Computed values

crystal  system  method  remark  result
non-crystalline In-Ga oxide of metal composition In:Ga = 2:1  In atom (bonded to 6 O; 3.59 Å from the defect) at an O vacancy (charge 0; the missing O was bonded to 2 In and 1 Ga; nearest metals Ga at 1.6 Å, In at 1.9 Å, In at 2.6 Å, Ga at 3.1 Å and In at 3.6 Å)  r2SCAN  such values missed their lab check, which had only other elements; a learned potential made the glass  quadrupole coupling C_Q of ¹¹⁵In 280 MHz; field-gradient asymmetry η 0.30
thermal ALD of TiSi2 on Si-terminated C49-TiSi2(021) (axes a < c < b) from TiI4, then SiCl4, then H2  doses: 10 Pa for 2 s then 100 Pa for 10 s then 100 Pa for 10 s, with 5 s purges  a mean-field microkinetic model on RPBE//rev-vdW-DF2 (worse than guessing on published processes)  this model missed its lab check; no growth of TiSi2; that may be false, as this functional puts deposition too far uphill  net Si growth per cycle (100 °C) 0.00 atoms/nm²; net Ti growth per cycle (100 °C) 0.00 atoms/nm²; net Si growth per cycle (200 °C) 0.00 atoms/nm²; net Ti growth per cycle (200 °C) -0.013 atoms/nm²; net Si growth per cycle (300 °C) -0.036 atoms/nm²; net Ti growth per cycle (300 °C) -0.018 atoms/nm²
SiO₂ (amorphous, F coverage 4.1 nm⁻²)  etch step (*O)2SiF2 + FNO(g) → (*O)SiF3 + *ONO (FNO breaking the Si-O back bond; once the site has reacted with 1 HF), site: Si, initial bonds: F 1.56 Å, F 1.57 Å, O 1.60 Å, O 1.60 Å, bond broken: 1.60 Å, cell area: 1.45 nm²  RPBE//r²SCAN+rVV10  not checked against measurements; one patch of a glass that a learned potential made; one site of one small amorphous model; the surface is metastable, as it has a lower form  adsorption energy before reaction (negative if bound) 0.20 eV; reaction energy (from the separated reactants to the product) 0.65 eV; reaction energy (from the separated reactants to the product, at the best site found) 0.33 eV
hydroxyl-terminated β-Ga₂O₃(010), 5.8 terminal OH and 5.8 bridging OH per nm²  reaction O-H* + Sn(iPr)(NMe2)3 → O-Sn(iPr)(NMe2)2* + HNMe2 (first ligand exchange), 1.37 nm² surface cell  transition-state theory on ωB97M-V//r²SCAN+rVV10  r2SCAN+rVV10 missed its lab check on barriers; a lower path may exist  log10 of the rate constant of crossing the barrier in s⁻¹ (from the adsorbed state, 100 °C) 9.7; log10 of the rate constant of crossing the barrier in s⁻¹ (from the adsorbed state, 200 °C) 10.4; log10 of the rate constant of crossing the barrier in s⁻¹ (from the adsorbed state, 300 °C) 10.8; log10 of the rate constant of crossing the barrier in s⁻¹ (from the adsorbed state, 400 °C) 11.1